Relaxed structures from a DFT study of the reaction OH* + phenol → OPh* + H2O (surface group's replacement) on hydroxylated bixbyite In2O3(111), with 3.4 bridging OH per nm²

They can include metastable forms and reference structures, such as a clean host or a free molecule. Learned potentials proposed many of the starting structures, and made any amorphous part.

A slab (C6H18In48O79), relaxed in r2SCAN+rVV10 with the first 49 atoms held:
151
Lattice="14.3236 0 0 -7.1618 12.4046 0 0 0 27.5" pbc="T T F"
H 4.276 0.312 6.001
H 11.913 3.546 6
H 5.291 8.563 6
H 0.086 6.326 6.257
H -1.729 9.163 6.256
H 1.632 9.319 6.257
O 4.125 0.157 6.938
O 12.12 3.493 6.937
O 5.232 8.755 6.94
O -0.043 6.332 7.211
O 1.694 9.202 7.21
O -1.659 9.272 7.21
O 3.449 5.996 7.622
O -3.696 6.416 7.621
O 0.241 12.394 7.621
O 8.838 3.029 7.812
O 5.363 3.233 7.812
O 7.277 6.14 7.812
O 10.528 0.13 7.859
O 2.008 3.218 7.858
O 8.942 9.052 7.859
In -1.904 5.331 8.169
In 3.492 8.091 8.17
In -1.595 11.385 8.169
In 3.666 1.933 8.328
In 7.031 1.986 8.265
In 10.812 2.209 8.328
In 9.084 5.096 8.264
In 5.364 5.319 8.264
In 7 8.26 8.328
In -0.003 8.269 8.389
In 1.7 5.216 8.525
In -3.497 8.32 8.525
In 1.79 11.269 8.525
In 0.347 2.245 8.673
In -5.394 10.978 8.673
In 5.04 11.583 8.672
O 1.87 0.644 8.817
O 12.826 1.298 8.816
O 6.782 10.46 8.818
O -0.257 4.351 9.133
O 3.517 10.007 9.134
O -3.268 10.448 9.133
O 5.279 0.783 9.196
O 11.002 4.181 9.196
O 5.198 7.437 9.195
O -1.653 7.294 9.305
O 1.667 7.327 9.305
O -0.021 10.185 9.306
O 7.336 2.225 10.334
O 5.463 4.937 10.319
O 8.722 5.181 10.335
O 3.481 2.352 10.513
O 7.45 8.207 10.524
O 10.544 1.831 10.56
O 1.941 4.886 10.686
O -3.914 8.265 10.682
O 1.961 11.649 10.716
O 0.297 2.035 10.841
O -5.563 11.14 10.839
O 5.256 11.651 10.852
In 2.058 0.876 11.143
In 12.552 1.356 11.145
In 5.412 1.291 11.196
In 10.498 4.028 11.208
In 5.575 7.068 11.202
In 6.888 10.183 11.16
In 0.004 4.159 11.314
In -3.585 10.323 11.307
In 3.571 10.328 11.325
In 7.162 4.109 11.361
In 3.822 4.224 11.446
In 1.791 6.931 11.454
In 8.904 6.969 11.456
In -2.066 7.389 11.454
In 0.268 10.487 11.469
In 8.76 1.175 11.552
O -0.296 6.263 11.781
O 1.909 9.022 11.782
O -1.614 9.534 11.756
O -1.922 3.395 11.939
O 5.198 9.043 11.944
O -3.274 12.384 11.92
O 6.879 0.086 12.137
O 10.835 5.908 12.131
O 3.779 6.415 12.104
O 5.593 3.041 12.373
O 8.89 3.264 12.396
O 6.999 6.01 12.372
O 1.648 1.005 13.284
O 12.706 0.967 13.287
O 7.205 10.477 13.292
O 3.326 4.081 13.448
O 0.276 3.983 13.498
O 9.019 7.466 13.455
O -3.897 10.177 13.467
O 3.598 10.668 13.531
O 9.096 0.757 13.657
O 0.351 10.238 13.717
O 1.515 6.967 13.765
O -1.897 7.629 13.773
In -1.769 9.687 13.949
In -0.342 6.088 13.978
In 2.08 9.072 13.984
In -1.658 3.112 14.096
In 5.383 9.407 14.105
In -3.727 12.358 14.071
In -7.12 12.399 14.199
In 7.176 0.052 14.329
In 3.52 6.057 14.296
In 10.651 6.346 14.322
In 10.986 0.213 14.376
In 5.211 3.182 14.444
In 7.282 6.284 14.443
In 8.757 9.283 14.447
In 1.894 2.959 14.467
In 8.953 2.965 14.474
O 3.823 8.122 14.722
O -1.882 11.637 14.699
O -1.986 5.095 14.804
O 7.029 2.163 14.895
O 8.959 5.05 14.904
O 5.472 5.241 14.893
O 3.658 1.852 15.036
O 10.922 2.329 14.981
O 6.929 8.294 15.043
O 5.571 11.426 15.345
O 0.043 1.949 15.394
O -5.465 11.419 15.384
O 2.208 4.797 15.719
O -4.146 8.103 15.734
H 5.488 11.402 16.304
H -5.389 11.555 16.334
O 0.766 11.67 16.297
H -0.075 1.96 16.35
O 10.3 0.021 16.511
H 2.138 12.125 16.495
H 2.516 4.684 16.624
H -4.472 7.859 16.606
C 1.653 9.482 16.63
H 2.67 9.863 16.597
C 0.569 10.388 16.565
H 10.316 0.96 16.744
C 1.434 8.115 16.827
C -0.727 9.865 16.767
H -1.557 10.561 16.784
H 2.29 7.452 16.861
C 0.146 7.607 16.94
C -0.928 8.5 16.934
H -1.942 8.131 17.041
H -0.016 6.544 17.08

A slab (C6H16In48O78), relaxed in r2SCAN+rVV10 with the first 49 atoms held:
148
Lattice="14.3236 0 0 -7.1618 12.4046 0 0 0 27.5" pbc="T T F"
H 4.276 0.312 6.001
H 11.913 3.546 6
H 5.291 8.563 6
H 0.086 6.326 6.257
H -1.729 9.163 6.256
H 1.632 9.319 6.257
O 4.125 0.157 6.938
O 12.12 3.493 6.937
O 5.232 8.755 6.94
O -0.043 6.332 7.211
O 1.694 9.202 7.21
O -1.659 9.272 7.21
O 3.449 5.996 7.621
O -3.697 6.417 7.621
O 0.241 12.394 7.621
O 8.838 3.029 7.812
O 5.363 3.233 7.812
O 7.277 6.14 7.812
O 10.528 0.131 7.859
O 2.008 3.218 7.858
O 8.942 9.053 7.859
In -1.904 5.331 8.169
In 3.492 8.091 8.17
In -1.595 11.385 8.169
In 3.666 1.933 8.328
In 7.031 1.986 8.265
In 10.812 2.209 8.328
In 9.084 5.096 8.264
In 5.364 5.319 8.264
In 7 8.26 8.328
In -0.003 8.269 8.389
In 1.7 5.216 8.525
In -3.497 8.32 8.525
In 1.79 11.269 8.525
In 0.347 2.245 8.673
In -5.394 10.978 8.673
In 5.04 11.583 8.672
O 1.87 0.644 8.817
O 12.826 1.298 8.816
O 6.782 10.46 8.818
O -0.257 4.351 9.133
O 3.517 10.007 9.134
O -3.268 10.448 9.133
O 5.279 0.783 9.196
O 11.002 4.181 9.196
O 5.197 7.437 9.195
O -1.653 7.294 9.305
O 1.667 7.327 9.305
O -0.021 10.185 9.306
O 7.321 2.248 10.326
O 5.46 4.94 10.322
O 8.723 5.208 10.332
O 10.551 1.842 10.528
O 3.475 2.344 10.518
O 7.452 8.214 10.524
O 1.935 4.881 10.687
O -3.905 8.279 10.69
O 1.963 11.643 10.7
O 0.29 2.023 10.847
O -5.56 11.137 10.848
O 5.257 11.646 10.85
In 2.053 0.872 11.162
In 5.408 1.291 11.197
In 12.538 1.346 11.162
In 10.503 4.05 11.207
In 5.567 7.066 11.201
In 6.887 10.186 11.159
In -0.001 4.143 11.315
In -3.577 10.33 11.314
In 3.569 10.331 11.326
In 7.165 4.13 11.369
In 3.818 4.218 11.445
In 8.765 1.199 11.47
In 1.788 6.928 11.457
In 8.906 6.986 11.463
In -2.055 7.395 11.457
In 0.276 10.48 11.465
O -0.292 6.255 11.782
O 1.902 9.019 11.799
O -1.604 9.531 11.777
O -1.933 3.386 11.947
O 5.196 9.04 11.929
O -3.271 12.386 11.939
O 6.875 0.064 12.105
O 10.847 5.93 12.135
O 3.767 6.404 12.104
O 5.595 3.042 12.367
O 8.893 3.316 12.384
O 6.996 6.031 12.378
O 12.646 0.94 13.304
O 1.638 0.978 13.306
O 7.179 10.481 13.311
O 3.321 4.057 13.447
O 9.126 0.831 13.492
O 0.265 3.95 13.495
O 9.027 7.482 13.465
O -3.879 10.194 13.492
O 3.611 10.653 13.528
O 1.498 6.967 13.811
O -1.86 7.629 13.813
O 0.375 10.24 13.771
In -0.346 6.04 13.968
In 2.101 9.061 14.008
In -1.75 9.694 13.964
In -1.692 3.058 14.108
In 5.387 9.389 14.082
In -3.697 12.344 14.096
In 7.153 12.402 14.21
In 7.273 0.055 14.272
In 3.514 6.026 14.3
In -3.666 6.35 14.33
In 5.221 3.162 14.44
In 10.852 0.178 14.451
In 1.888 2.931 14.464
In 8.963 2.958 14.464
In 7.285 6.282 14.452
In 8.763 9.291 14.469
O 3.855 8.078 14.681
O -1.807 11.637 14.741
O -2.006 5.056 14.779
O 7.041 2.14 14.87
O 8.965 5.05 14.897
O 5.478 5.219 14.889
O 3.666 1.834 15.04
O 10.893 2.257 15.035
O 6.932 8.298 15.052
O 0.023 1.94 15.401
O -5.505 11.408 15.401
O 5.459 11.49 15.421
O 2.197 4.769 15.706
O -4.104 8.124 15.712
O 1.801 12.029 15.833
H 3.382 9.948 16.316
H -0.119 1.951 16.353
H 5.536 11.416 16.378
H -5.425 11.529 16.353
C 1.464 10.921 16.483
H 2.446 4.69 16.632
H -4.286 7.943 16.639
C 2.342 9.826 16.597
C 0.161 10.763 17.001
H -0.524 11.603 16.961
C 1.904 8.601 17.116
H 2.609 7.778 17.16
C 0.594 8.439 17.538
C -0.263 9.542 17.496
H 0.249 7.485 17.917
H -1.283 9.445 17.853

A slab (C6H16In48O78), relaxed in r2SCAN+rVV10 with the first 49 atoms held:
148
Lattice="14.3236 0 0 -7.1618 12.4046 0 0 0 27.5" pbc="T T F"
H 4.276 0.312 6.001
H 11.913 3.546 6
H 5.291 8.563 6
H 0.086 6.326 6.257
H -1.729 9.163 6.256
H 1.632 9.319 6.257
O 4.125 0.157 6.938
O 12.12 3.493 6.937
O 5.232 8.755 6.94
O -0.043 6.332 7.211
O 1.694 9.202 7.21
O -1.659 9.272 7.21
O 3.449 5.996 7.621
O -3.697 6.417 7.621
O 0.241 12.394 7.621
O 8.838 3.029 7.812
O 5.363 3.233 7.812
O 7.277 6.14 7.812
O 10.528 0.131 7.859
O 2.008 3.218 7.858
O 8.942 9.053 7.859
In -1.904 5.331 8.169
In 3.492 8.091 8.17
In -1.595 11.385 8.169
In 3.666 1.933 8.328
In 7.031 1.986 8.265
In 10.812 2.209 8.328
In 9.084 5.096 8.264
In 5.364 5.319 8.264
In 7 8.26 8.328
In -0.003 8.269 8.389
In 1.7 5.216 8.525
In -3.497 8.32 8.525
In 1.79 11.269 8.525
In 0.347 2.245 8.673
In -5.394 10.978 8.673
In 5.04 11.583 8.672
O 1.87 0.644 8.817
O 12.826 1.298 8.816
O 6.782 10.46 8.818
O -0.257 4.351 9.133
O 3.517 10.007 9.134
O -3.268 10.448 9.133
O 5.279 0.783 9.196
O 11.002 4.181 9.196
O 5.197 7.437 9.195
O -1.653 7.294 9.305
O 1.667 7.327 9.305
O -0.021 10.185 9.306
O 7.33 2.217 10.344
O 5.457 4.947 10.324
O 8.721 5.181 10.337
O 3.472 2.351 10.513
O 7.457 8.203 10.522
O 10.541 1.827 10.557
O 1.942 4.893 10.684
O -3.903 8.268 10.689
O 1.952 11.655 10.711
O 0.298 2.028 10.839
O -5.559 11.139 10.837
O 5.264 11.645 10.841
In 2.057 0.873 11.15
In 5.404 1.296 11.194
In 12.548 1.346 11.151
In 10.494 4.023 11.211
In 5.572 7.065 11.206
In 6.891 10.177 11.162
In 0.007 4.149 11.302
In -3.583 10.329 11.304
In 3.577 10.334 11.311
In 7.162 4.108 11.371
In 3.815 4.228 11.451
In 1.785 6.941 11.455
In 8.907 6.968 11.461
In -2.061 7.384 11.455
In 0.263 10.496 11.458
In 8.763 1.18 11.56
O -0.287 6.259 11.772
O 1.872 9.042 11.785
O -1.596 9.535 11.776
O -1.919 3.392 11.921
O 5.199 9.033 11.942
O -3.267 12.385 11.934
O 6.854 0.056 12.141
O 10.841 5.909 12.131
O 3.761 6.436 12.122
O 5.563 3.057 12.353
O 8.889 3.267 12.406
O 6.999 6.01 12.375
O 12.7 0.944 13.283
O 1.648 0.993 13.289
O 7.211 10.471 13.287
O 0.278 3.965 13.477
O 3.306 4.098 13.457
O 9.027 7.458 13.464
O -3.901 10.179 13.454
O 3.617 10.675 13.463
O 9.066 0.747 13.645
O 1.489 7.011 13.803
O -1.87 7.619 13.785
In -1.795 9.675 13.949
O 0.359 10.245 13.887
In -0.335 6.052 13.956
In 2.112 9.124 13.959
In -1.659 3.086 14.074
In 5.374 9.42 14.112
In -3.725 12.347 14.088
In -7.131 12.39 14.2
In 7.144 0.075 14.313
In 3.488 6.085 14.322
In 10.655 6.33 14.328
In 10.952 0.192 14.424
In 5.178 3.214 14.428
In 7.281 6.28 14.449
In 8.752 9.28 14.444
In 1.886 2.946 14.467
In 8.946 2.942 14.504
O 6.981 2.185 14.787
O -1.982 5.076 14.784
O 3.783 8.164 14.767
O -1.884 11.59 14.771
O 10.925 2.317 14.922
O 8.954 5.042 14.912
O 5.447 5.269 14.889
O 3.657 1.847 15.031
O 6.92 8.291 15.029
O 5.574 11.401 15.339
O 0.042 1.944 15.39
O -5.463 11.408 15.383
O 2.163 4.806 15.688
O -4.087 8.137 15.681
O 2.904 11.84 16.213
H -0.097 1.958 16.343
H 5.418 11.348 16.289
H -5.403 11.536 16.336
H 0.506 10.865 16.502
H 2.311 4.797 16.638
H -4.209 8.005 16.626
C 9.06 0.087 16.751
C 0.61 11.9 16.817
H 10.176 1.859 17.247
C 9.199 1.39 17.288
C 6.704 0.157 17.44
H -1.425 12.074 17.473
C 8.125 2.03 17.885
C 6.87 1.424 17.967
H 8.267 3.025 18.294
H 6.038 1.943 18.424

A slab (C6H16In48O78), relaxed in r2SCAN+rVV10 with the first 49 atoms held:
148
Lattice="14.3236 0 0 -7.1618 12.4046 0 0 0 27.5" pbc="T T F"
H 4.276 0.312 6.001
H 11.913 3.546 6
H 5.291 8.563 6
H 0.086 6.326 6.257
H -1.729 9.163 6.256
H 1.632 9.319 6.257
O 4.125 0.157 6.938
O 12.12 3.493 6.937
O 5.232 8.755 6.94
O -0.043 6.332 7.211
O 1.694 9.202 7.21
O -1.659 9.272 7.21
O 3.449 5.996 7.621
O -3.697 6.417 7.621
O 0.241 12.394 7.621
O 8.838 3.029 7.812
O 5.363 3.233 7.812
O 7.277 6.14 7.812
O 10.528 0.131 7.859
O 2.008 3.218 7.858
O 8.942 9.053 7.859
In -1.904 5.331 8.169
In 3.492 8.091 8.17
In -1.595 11.385 8.169
In 3.666 1.933 8.328
In 7.031 1.986 8.265
In 10.812 2.209 8.328
In 9.084 5.096 8.264
In 5.364 5.319 8.264
In 7 8.26 8.328
In -0.003 8.269 8.389
In 1.7 5.216 8.525
In -3.497 8.32 8.525
In 1.79 11.269 8.525
In 0.347 2.245 8.673
In -5.394 10.978 8.673
In 5.04 11.583 8.672
O 1.87 0.644 8.817
O 12.826 1.298 8.816
O 6.782 10.46 8.818
O -0.257 4.351 9.133
O 3.517 10.007 9.134
O -3.268 10.448 9.133
O 5.279 0.783 9.196
O 11.002 4.181 9.196
O 5.197 7.437 9.195
O -1.653 7.294 9.305
O 1.667 7.327 9.305
O -0.021 10.185 9.306
O 7.318 2.248 10.327
O 5.454 4.944 10.326
O 8.722 5.206 10.332
O 10.549 1.841 10.532
O 3.48 2.346 10.523
O 7.448 8.215 10.525
O 1.941 4.883 10.689
O -3.91 8.275 10.687
O 1.961 11.646 10.697
O 0.294 2.022 10.846
O -5.561 11.141 10.846
O 5.256 11.646 10.849
In 2.059 0.874 11.165
In 5.411 1.291 11.2
In 12.54 1.347 11.157
In 10.501 4.046 11.207
In 5.563 7.071 11.206
In 6.885 10.185 11.165
In 0.004 4.141 11.311
In -3.584 10.332 11.306
In 3.568 10.328 11.324
In 7.163 4.132 11.368
In 8.758 1.197 11.476
In 3.82 4.221 11.459
In 1.791 6.929 11.458
In 8.901 6.985 11.463
In -2.059 7.388 11.451
In 0.273 10.484 11.458
O -0.29 6.252 11.775
O 1.9 9.018 11.793
O -1.611 9.528 11.757
O -1.929 3.387 11.943
O 5.194 9.042 11.946
O -3.263 12.383 11.947
O 6.872 0.063 12.118
O 10.844 5.927 12.133
O 3.767 6.413 12.123
O 5.598 3.044 12.375
O 8.889 3.314 12.383
O 6.996 6.032 12.378
O 12.664 0.943 13.297
O 1.655 0.983 13.308
O 7.192 10.479 13.306
O 9.117 0.831 13.501
O 0.272 3.947 13.49
O 3.328 4.07 13.463
O 9.027 7.48 13.464
O -3.884 10.197 13.481
O 3.593 10.66 13.515
O 0.362 10.235 13.741
O 1.491 6.972 13.815
O -1.859 7.623 13.803
In -1.777 9.687 13.928
In -0.345 6.033 13.954
In 2.096 9.072 14.004
In -1.681 3.059 14.103
In 5.368 9.408 14.108
In -3.677 12.341 14.108
In -7.149 12.401 14.203
In 7.288 0.018 14.296
In 3.509 6.047 14.326
In 10.655 6.344 14.327
In 10.871 0.19 14.422
In 5.232 3.165 14.448
In 1.898 2.933 14.467
In 8.961 2.951 14.462
In 7.284 6.286 14.452
In 8.756 9.292 14.463
O 3.818 8.115 14.73
O -2.001 5.057 14.777
O -1.792 11.599 14.78
O 7.047 2.116 14.882
O 8.961 5.045 14.893
O 5.478 5.227 14.895
O 3.68 1.833 15.04
O 10.903 2.264 15.02
O 6.923 8.3 15.045
O 0.033 1.939 15.397
O -5.485 11.408 15.398
O 5.484 11.47 15.37
O 2.187 4.775 15.71
O -4.101 8.126 15.695
O 1.91 11.956 15.797
H 0.308 9.85 16.064
H 5.491 11.299 16.318
H -0.108 1.944 16.35
H -5.41 11.527 16.351
H 2.419 4.715 16.641
H -4.227 7.984 16.638
C 1.251 9.782 16.592
C 2.107 10.908 16.589
H 0.87 7.809 17.342
C 1.548 8.657 17.365
C 3.213 10.873 17.462
H 3.808 11.777 17.56
C 2.686 8.615 18.152
C 3.499 9.746 18.214
H 2.926 7.734 18.733
H 4.363 9.749 18.869

A slab (C6H16In48O78), relaxed in r2SCAN+rVV10 with the first 49 atoms held:
148
Lattice="14.3236 0 0 -7.1618 12.4046 0 0 0 27.5" pbc="T T F"
H 4.276 0.312 6.001
H 11.913 3.546 6
H 5.291 8.563 6
H 0.086 6.326 6.257
H -1.729 9.163 6.256
H 1.632 9.319 6.257
O 4.125 0.157 6.938
O 12.12 3.493 6.937
O 5.232 8.755 6.94
O -0.043 6.332 7.211
O 1.694 9.202 7.21
O -1.659 9.272 7.21
O 3.449 5.996 7.622
O -3.696 6.416 7.621
O 0.241 12.394 7.621
O 8.838 3.029 7.812
O 5.363 3.233 7.812
O 7.277 6.14 7.812
O 10.528 0.13 7.859
O 2.008 3.218 7.858
O 8.942 9.052 7.859
In -1.904 5.331 8.169
In 3.492 8.091 8.17
In -1.595 11.385 8.169
In 3.666 1.933 8.328
In 7.031 1.986 8.265
In 10.812 2.209 8.328
In 9.084 5.096 8.264
In 5.364 5.319 8.264
In 7 8.26 8.328
In -0.003 8.269 8.389
In 1.7 5.216 8.525
In -3.497 8.32 8.525
In 1.79 11.269 8.525
In 0.347 2.245 8.673
In -5.394 10.978 8.673
In 5.04 11.583 8.672
O 1.87 0.644 8.817
O 12.826 1.298 8.816
O 6.782 10.46 8.818
O -0.257 4.351 9.133
O 3.517 10.007 9.134
O -3.268 10.448 9.133
O 5.279 0.783 9.196
O 11.002 4.181 9.196
O 5.198 7.437 9.195
O -1.653 7.294 9.305
O 1.667 7.327 9.305
O -0.021 10.185 9.306
O 7.332 2.23 10.335
O 5.46 4.94 10.324
O 8.726 5.183 10.339
O 3.477 2.356 10.515
O 7.454 8.205 10.523
O 10.544 1.831 10.556
O 1.941 4.892 10.686
O -3.909 8.267 10.685
O 1.957 11.649 10.713
O 0.297 2.03 10.839
O -5.56 11.14 10.837
O 5.259 11.648 10.846
In 2.056 0.875 11.147
In 5.4 1.305 11.188
In 12.548 1.348 11.155
In 10.498 4.028 11.211
In 5.572 7.069 11.204
In 6.89 10.181 11.159
In 0.007 4.153 11.306
In -3.584 10.327 11.305
In 3.573 10.333 11.328
In 7.164 4.113 11.368
In 8.765 1.179 11.543
In 3.818 4.23 11.452
In 1.79 6.942 11.458
In 8.906 6.972 11.461
In -2.061 7.389 11.454
In 0.268 10.481 11.461
O -0.286 6.265 11.775
O 1.894 9.031 11.798
O -1.608 9.531 11.765
O -1.919 3.394 11.928
O 5.2 9.041 11.939
O -3.272 12.388 11.926
O 6.862 0.077 12.103
O 10.843 5.912 12.132
O 3.767 6.42 12.111
O 5.591 3.044 12.377
O 8.887 3.259 12.401
O 6.999 6.015 12.374
O 1.646 1.003 13.287
O 12.694 0.953 13.291
O 7.213 10.476 13.286
O 0.28 3.972 13.483
O 3.321 4.086 13.456
O 9.029 7.462 13.463
O -3.895 10.18 13.459
O 3.606 10.673 13.507
O 9.072 0.74 13.647
O 1.494 7.005 13.817
O -1.87 7.626 13.791
O 0.342 10.27 13.762
In -0.337 6.06 13.958
In 2.092 9.114 14.003
In -1.782 9.683 13.951
In -1.662 3.09 14.084
In 5.386 9.419 14.103
In -3.734 12.354 14.076
In 7.149 0.053 14.25
In -7.13 12.398 14.2
In 3.509 6.065 14.31
In 10.658 6.337 14.328
In 10.955 0.204 14.448
In 5.202 3.19 14.446
In 7.284 6.283 14.449
In 8.759 9.283 14.448
In 8.953 2.946 14.488
In 1.89 2.954 14.47
O 3.83 8.12 14.714
O -1.884 11.624 14.727
O -1.983 5.08 14.787
O 7.011 2.142 14.895
O 10.916 2.317 14.937
O 8.956 5.041 14.898
O 5.468 5.243 14.895
O 3.659 1.848 15.037
O 6.932 8.295 15.037
O 5.591 11.412 15.343
O 0.043 1.953 15.391
O -5.459 11.417 15.38
O 2.184 4.804 15.704
O -4.089 8.133 15.697
H -0.102 1.965 16.343
H 5.423 11.391 16.292
H -5.399 11.55 16.332
O 3.031 12.048 16.379
H 3.111 9.422 16.538
H 2.419 4.739 16.634
H -4.273 7.962 16.626
C 2.12 9.861 16.601
C 2 11.281 16.571
C 0.707 11.82 16.809
H 7.772 0.494 16.911
H 1.154 7.972 16.897
C 1.014 9.05 16.854
C -0.248 9.6 17.074
C -0.378 10.986 17.083
H -1.1 8.964 17.285
H -1.342 11.434 17.285

A slab (C6H16In48O78), relaxed in r2SCAN+rVV10 with the first 49 atoms held:
148
Lattice="14.3236 0 0 -7.1618 12.4046 0 0 0 27.5" pbc="T T F"
H 4.276 0.312 6.001
H 11.913 3.546 6
H 5.291 8.563 6
H 0.086 6.326 6.257
H -1.729 9.163 6.256
H 1.632 9.319 6.257
O 4.125 0.157 6.938
O 12.12 3.493 6.937
O 5.232 8.755 6.94
O -0.043 6.332 7.211
O 1.694 9.202 7.21
O -1.659 9.272 7.21
O 3.449 5.996 7.622
O -3.696 6.416 7.621
O 0.241 12.394 7.621
O 8.838 3.029 7.812
O 5.363 3.233 7.812
O 7.277 6.14 7.812
O 10.528 0.13 7.859
O 2.008 3.218 7.858
O 8.942 9.052 7.859
In -1.904 5.331 8.169
In 3.492 8.091 8.17
In -1.595 11.385 8.169
In 3.666 1.933 8.328
In 7.031 1.986 8.265
In 10.812 2.209 8.328
In 9.084 5.096 8.264
In 5.364 5.319 8.264
In 7 8.26 8.328
In -0.003 8.269 8.389
In 1.7 5.216 8.525
In -3.497 8.32 8.525
In 1.79 11.269 8.525
In 0.347 2.245 8.673
In -5.394 10.978 8.673
In 5.04 11.583 8.672
O 1.87 0.644 8.817
O 12.826 1.298 8.816
O 6.782 10.46 8.818
O -0.257 4.351 9.133
O 3.517 10.007 9.134
O -3.268 10.448 9.133
O 5.279 0.783 9.196
O 11.002 4.181 9.196
O 5.198 7.437 9.195
O -1.653 7.294 9.305
O 1.667 7.327 9.305
O -0.021 10.185 9.306
O 7.319 2.248 10.327
O 5.455 4.944 10.326
O 8.722 5.206 10.331
O 10.549 1.841 10.532
O 3.479 2.346 10.523
O 7.448 8.216 10.525
O 1.941 4.883 10.689
O -3.91 8.275 10.687
O 1.961 11.646 10.698
O 0.294 2.022 10.845
O -5.561 11.141 10.845
O 5.256 11.646 10.849
In 2.059 0.874 11.165
In 5.411 1.292 11.2
In 12.54 1.347 11.157
In 10.501 4.045 11.207
In 5.564 7.071 11.206
In 6.885 10.185 11.165
In 0.004 4.141 11.311
In -3.585 10.332 11.306
In 3.568 10.328 11.324
In 7.163 4.132 11.368
In 8.758 1.198 11.477
In 3.82 4.221 11.459
In 1.791 6.929 11.459
In 8.901 6.985 11.463
In -2.059 7.388 11.451
In 0.273 10.484 11.458
O -0.291 6.253 11.775
O 1.9 9.018 11.793
O -1.611 9.528 11.757
O -1.929 3.387 11.943
O 5.194 9.042 11.946
O -3.263 12.383 11.947
O 6.872 0.064 12.118
O 10.844 5.926 12.133
O 3.767 6.413 12.123
O 5.598 3.044 12.374
O 8.889 3.314 12.383
O 6.996 6.032 12.377
O 12.664 0.942 13.297
O 1.655 0.984 13.308
O 7.192 10.479 13.306
O 9.117 0.831 13.502
O 0.272 3.947 13.489
O 3.329 4.07 13.463
O 9.027 7.48 13.464
O -3.884 10.197 13.48
O 3.593 10.661 13.515
O 0.362 10.236 13.739
O 1.491 6.973 13.814
O -1.86 7.624 13.804
In -1.777 9.687 13.927
In -0.345 6.033 13.954
In 2.095 9.072 14.004
In -1.681 3.059 14.103
In 5.368 9.408 14.108
In -3.678 12.341 14.108
In -7.149 12.401 14.203
In 7.287 0.019 14.296
In 3.509 6.047 14.326
In 10.655 6.344 14.327
In 10.872 0.19 14.422
In 5.232 3.165 14.448
In 1.898 2.933 14.467
In 8.961 2.951 14.462
In 7.284 6.286 14.452
In 8.756 9.292 14.463
O 3.818 8.115 14.73
O -2.001 5.057 14.777
O -1.793 11.599 14.78
O 7.046 2.116 14.882
O 8.962 5.045 14.893
O 5.478 5.227 14.895
O 3.679 1.833 15.04
O 10.903 2.264 15.02
O 6.923 8.3 15.045
O 0.033 1.94 15.397
O -5.485 11.409 15.398
O 5.485 11.47 15.37
O 2.187 4.776 15.71
O -4.102 8.127 15.696
O 1.909 11.954 15.799
H 0.297 9.855 16.064
H -0.109 1.946 16.349
H 5.494 11.299 16.318
H -5.409 11.528 16.351
H 2.419 4.716 16.641
H -4.23 7.983 16.638
C 1.243 9.779 16.587
C 2.104 10.902 16.586
H 0.854 7.805 17.33
C 1.536 8.649 17.354
C 3.213 10.857 17.455
H 3.811 11.758 17.557
C 2.678 8.598 18.135
C 3.496 9.725 18.2
H 2.916 7.713 18.71
H 4.363 9.72 18.852
